Simulation summary

formula	space group	system	experimental value	theory	remark	result
cubic Laves phase ScAl2	-	+1.5% uniaxial strain along [111]	-	PET-OMAD-S (machine-learned potential)	-	elastic strain energy 1.608 meV per atom; uniaxial stress σ (positive in tension) 1.970 GPa
stannite Cu2ZnSiTe4	No. 121	on the lattice of Cu2CdSiTe4	unstrained Cu2ZnSiTe4 (tetragonal, I-42m): band gap = 1.47 eV	GGA-PBE	doubtful: the gap is so narrow that the bands may be crossed or inverted	calculated energy band gap 0.14 eV